Within DFT-r2SCAN, NbAl5 in Amm2 is found to have a density of states within about 0.2 eV of the Fermi level of 0.359 states/eV per atom, a Drude plasma energy (mean over directions) of 5.265 eV and a resistivity times mean free path, ρλ (mean over directions) of 14.39 10⁻¹⁶ Ω m².
Mg4Pt3AuGa2 in C2 was studied in DFT-r2SCAN, where its lattice constant a equals 8.867 Å, its lattice constant b equals 5.481 Å, its lattice constant c equals 8.275 Å, its density equals 9.543 g/cm³, its mean distance to the nearest neighbour equals 2.601 Å and its β of the conventional cell equals 118.2 °.
Within DFT-PBEsol, Ba4Tl3InBi2As2 in Cm is found to have a hole mass (harmonic mean over directions) of 0.500 m_e, a shear modulus (Hill average) of 16.33 GPa, a Young's modulus (Hill average) of 41.85 GPa, a highest zone-centre vibration of the computed cell of 139.6 cm⁻¹, an energy of mixing from Ba4Tl3InAs4 and Ba4Tl3InBi4 in the Cm structure of 14.42 meV/atom and a Poisson's ratio (Hill average) of 0.281.
Within PET-OMAD-S (machine-learned potential), Mo1 Si1 W2 in P4₂/mmc is found to have a lowest optical phonon at the zone centre (negative if imaginary) of 110.6 cm⁻¹.
Within DD-PBE0+SOC, Ge1 Pt1 S2 Se2 in Imm2 is found to have a calculated band gap of 0.92 eV.
Within DFT-PBEsol, SrRhSb in P63/mmc is found to have a lowest optical phonon at the zone centre (negative if imaginary) of 56.63 cm⁻¹.
Within vdW-DF-C09, Al1 Ca3 O1 in Pm3̄m is found to have a formation energy of -1.48 eV per atom.
Within PBEsol on HSE06 bands + spin-orbit coupling, Al1 B1 N2 in Pmn2₁ is found to have an electron mobility at 300 K (mean over directions) of 173.6 cm²/(V s) and a hole mobility at 300 K (mean over directions) of 54.86 cm²/(V s).
Al4 Ni1 Pb1 in P4/mmm was studied in TM, where its density of states within about 0.2 eV of the Fermi level equals 0.449 states/eV per atom.
As1 Be4 Na4 P3 in I4mm (at 6 GPa) was studied in DFT-HSE06, where its calculated smallest direct gap equals 2.258 eV.
Within WC, Au2 Sb1 Si1 in R3m is found to have a calculated band gap of 0.00 eV.
HfZr3Sn2N2 in P3m1 was studied in DFT-r2SCAN, where its resistivity from phonons at 300 K (in the basal plane) equals 15.65 μΩ cm, its resistivity from phonons at 300 K (along c) equals 52.67 μΩ cm, its electron-phonon coupling constant λ equals 0.542 and its electrons' mean free path at 300 K equals 6.317 nm.
Al1 In2 N4 Sc1 in P2/m was studied in DFT-PBEsol, where its formation energy equals -0.68 eV per atom.
Within DFT-HSE06, C1 Si5 Y8 in I4̄ (+1.2% biaxial strain in the (001) plane) is found to have a density of states within about 0.4 eV of the Fermi level of 0.268 states/eV per atom, an energy relative to the unstrained cell of 3.769 meV/atom and a mean in-plane stress, positive in tension of 2.100 GPa.
Bi1 In2 P1 in P3m1 was studied in DFT-HSE06 (remark: doubtful: it includes the strain energy of another functional's geometry), where its formation energy equals -0.09 eV per atom.
When Ta2O5 (phase not stated) is measured, the formation enthalpy is -2090 kJ/mol (298 K). Within optB86b-vdW, Ta₂O₅ (tantala) in Cmmm is found to have a formation energy of -3.02 eV per atom.
Within r²SCAN+rVV10, Zr6Cr3Ir2Au in Cmmm is found to have a formation energy of -0.32 eV per atom.
Within DFT-r2SCAN, SrCaCuGa in Amm2 is found to have a formation energy of -0.26 eV per atom.
Experiment gives TiAl (γ, P4/mmm) a bulk modulus of 110 GPa (298 K). Within DFT-r2SCAN, TiAl in P-6m2 is found to have a bulk modulus of 114 GPa.
As2 In3 N1 in P3m1 (+1% biaxial strain in the (10-10) plane) was studied in SCAN, where its calculated band gap equals 0.00 eV.
Within DFT-PBEsol, As1 Cs1 Sr1 in P4/nmm is found to have a bulk modulus of 19 GPa.
Within DFT (LDA), Au2 Rh1 Sc1 in I4/mmm is found to have a volume of 15.9 Å³ per atom.
Within DFT-HSE06, Ga2 S2 Te1 in I4₁md (+1.5% biaxial strain in the (110) plane) is found to have a calculated smallest direct gap of 3.011 eV.
Within DFT-PBEsol, Ac1 Al1 Li2 S1 Se1 Te2 in Cm is found to have a bulk modulus of 41 GPa.